Task: estimate the r2SCAN with HSE06 band edges result for interstitial W in 4H-SiC (space group P63mc) (in the growth that favours it most).
Answer: E_f(q = -1, EF = E_VBM) 13.77 eV and E_f(q = -2, EF = E_VBM) 17.02 eV

Q: What does r2SCAN with HSE06 band edges give for the N_Se defect in ordered ZnSe0.25S0.75 (space group P-43m) (in the growth that favours it most) (remark: further charges may be stable)?
A: The E_f(q = +2, EF = E_VBM) is 3.06 eV, the E_f(q = +1, EF = E_VBM) is 2.96 eV and the E_f(q = -1, EF = E_VBM) is 3.01 eV.

Q: What does r2SCAN+rVV10 with HSE06 band edges give for the O_Te defect in 3R-molybdenum ditelluride (space group R3m) (site 3a at 0 0 0.25, in the growth that favours it most)?
A: The E_f(q = 0, EF = E_VBM) is 1.04 eV and the E_f(q = -1, EF = E_VBM) is 2.29 eV.

Q: What does r2SCAN with HSE06 band edges give for the V_Ag defect in Hg2AgBS4 (space group Pmn2_1) (in the growth that favours it most) (remark: further charges may be stable)?
A: The E_f(q = +3, EF = E_VBM) is 0.04 eV, the E_f(q = +2, EF = E_VBM) is 0.29 eV, the E_f(q = +1, EF = E_VBM) is 0.54 eV and the E_f(q = -1, EF = E_VBM) is 1.26 eV.

Task: estimate the r2SCAN+rVV10 with HSE06 band edges result for Rb vacancy in Rb2CuTaSe4 (space group Fddd) (in the growth that favours it most) (remark: further charges may be stable).
Answer: E_f(q = 0, EF = E_VBM) 0.98 eV and E_f(q = -1, EF = E_VBM) 1.62 eV

Task: estimate the r2SCAN with HSE06 band edges result for the Vac_Bi defect in tetragonal scheelite bismuth vanadate (space group I4_1/a) (in the growth that favours it most).
Answer: E_f(q = +3, EF = E_VBM) 2.78 eV, E_f(q = +2, EF = E_VBM) 3.12 eV, E_f(q = -1, EF = E_VBM) 5.69 eV and E_f(q = -3, EF = E_VBM) 6.72 eV

Q: What does r2SCAN+rVV10 with HSE06 band edges give for the V_Ag defect in Ag2CaSiSe4 (space group I222) (in the growth that favours it most) (remark: Its formation energy is below zero at every Fermi level, so either the crystal takes up this defect in bulk, or a competing phase that would limit it isn't listed)?
A: The E_f(q = 0, EF = E_VBM) is -0.70 eV and the E_f(q = -1, EF = E_VBM) is -0.68 eV.

Q: What does r2SCAN+rVV10 with HSE06 band edges give for the Sr_Cs defect in Ni3Cs2S4 (space group P6_3/mmc) (in the growth that favours it most) (remark: further charges may be stable)?
A: The E_f(q = +1, EF = E_VBM) is 0.61 eV.

Task: estimate the r2SCAN+rVV10 with HSE06 band edges result for the V_Ca defect in MgCa5Te6 (space group C2/m) (site 2a at 0 0 0, in the growth that favours it most).
Answer: E_f(q = +2, EF = E_VBM) 1.55 eV, E_f(q = -1, EF = E_VBM) 2.30 eV and E_f(q = -2, EF = E_VBM) 2.72 eV

Q: What does r2SCAN+rVV10 with HSE06 band edges give for the Li_Sn defect in tin telluride (space group Pnma) (in the growth that favours it most)?
A: The E_f(q = 0, EF = E_VBM) is 0.60 eV and the E_f(q = -1, EF = E_VBM) is 0.60 eV.

Q: What does r2SCAN with HSE06 band edges give for the Al_Si defect in gittinsite (ZrCaSi2O7) (in the growth that favours it most)?
A: The E_f(q = +1, EF = E_VBM) is 2.69 eV, the E_f(q = 0, EF = E_VBM) is 2.35 eV and the E_f(q = -1, EF = E_VBM) is 3.59 eV.

Task: estimate the r2SCAN with HSE06 band edges result for Ti vacancy in Tb2Ti2O5S2 (space group I4/mmm) (in the growth that favours it most).
Answer: E_f(q = +2, EF = E_VBM) 5.47 eV, E_f(q = -3, EF = E_VBM) 7.55 eV and E_f(q = -4, EF = E_VBM) 8.01 eV

Q: What does r2SCAN with HSE06 band edges give for interstitial Ge in chalcopyrite CdGeP2 (space group I-42d) (in the growth that favours it most) (remark: further charges may be stable)?
A: The E_f(q = +3, EF = E_VBM) is 2.11 eV, the E_f(q = +2, EF = E_VBM) is 1.84 eV, the E_f(q = +1, EF = E_VBM) is 2.58 eV and the E_f(q = 0, EF = E_VBM) is 3.39 eV.

Q: What does r2SCAN with HSE06 band edges give for the Al_Sn defect in SnIn2ZnP4 (space group I-42m) (in the growth that favours it most)?
A: The E_f(q = 0, EF = E_VBM) is 0.88 eV and the E_f(q = -1, EF = E_VBM) is 0.91 eV.

Q: What does r2SCAN with HSE06 band edges give for the In_Cd defect in chalcopyrite cadmium silicon phosphide (in the growth that favours it most)?
A: The E_f(q = +1, EF = E_VBM) is -1.00 eV and the E_f(q = 0, EF = E_VBM) is 0.98 eV.

Q: What does r2SCAN with HSE06 band edges give for the Mg_Ga defect in GaPSeS3 (space group P1) (in the growth that favours it most) (remark: further charges may be stable)?
A: The E_f(q = 0, EF = E_VBM) is 1.46 eV and the E_f(q = -1, EF = E_VBM) is 2.20 eV.

Task: estimate the r2SCAN with HSE06 band edges result for the Sn_In defect in MoIn6O12 (space group R-3) (in the growth that favours it most) (remark: further charges may be stable).
Answer: E_f(q = +1, EF = E_VBM) -2.89 eV

Q: What does r2SCAN+rVV10 with HSE06 band edges give for the Tl_Te defect in thallium tellurite (space group P2_1/c) (in the growth that favours it most) (remark: further charges may be stable)?
A: The E_f(q = -1, EF = E_VBM) is 3.85 eV and the E_f(q = -3, EF = E_VBM) is 7.20 eV.

Q: What does r2SCAN with HSE06 band edges give for Na on C's site in C (space group Fd-3m) (in the growth that favours it most)?
A: The E_f(q = +3, EF = E_VBM) is 12.29 eV, the E_f(q = +2, EF = E_VBM) is 11.32 eV, the E_f(q = +1, EF = E_VBM) is 11.43 eV, the E_f(q = -1, EF = E_VBM) is 16.44 eV, the E_f(q = -2, EF = E_VBM) is 20.64 eV and the E_f(q = -3, EF = E_VBM) is 25.55 eV.

Q: What does r2SCAN with HSE06 band edges give for Zr on Nd's site in NdOCl (space group P4/nmm) (in the growth that favours it most)?
A: The E_f(q = +1, EF = E_VBM) is -3.51 eV, the E_f(q = 0, EF = E_VBM) is 1.08 eV, the E_f(q = -1, EF = E_VBM) is 7.24 eV and the E_f(q = -2, EF = E_VBM) is 13.68 eV.

Q: What does r2SCAN with HSE06 band edges give for the V_O defect in HgCu2O4 (space group I4_1/a) (in equilibrium with the phases into which the crystal would decompose) (remark: further charges may be stable)?
A: The E_f(q = +2, EF = E_VBM) is -0.17 eV, the E_f(q = +1, EF = E_VBM) is 0.34 eV and the E_f(q = 0, EF = E_VBM) is 1.79 eV.

Q: What does r2SCAN with HSE06 band edges give for the Ga_Al defect in ordered Ga0.75Al0.25N (space group Cm) (in the growth that favours it most)?
A: The E_f(q = 0, EF = E_VBM) is 0.04 eV.

Task: estimate the r2SCAN+rVV10 with HSE06 band edges result for the Pb_Bi defect in rhombohedral bismuth triiodide (in equilibrium with the phases into which the crystal would decompose).
Answer: E_f(q = -1, EF = E_VBM) 2.02 eV

Q: What does r2SCAN with HSE06 band edges give for the V_Mg defect in ZnMg2O3 (space group P-3m1) (in the growth that favours it most)?
A: The E_f(q = +2, EF = E_VBM) is 3.41 eV, the E_f(q = -1, EF = E_VBM) is 4.73 eV and the E_f(q = -2, EF = E_VBM) is 6.02 eV.